compound, space group, theory, remark, enthalpy of formation [eV per atom]
AuGa, "Pnma, no. 62", LDA, doubtful: it includes the strain energy of another functional's geometry, -0.26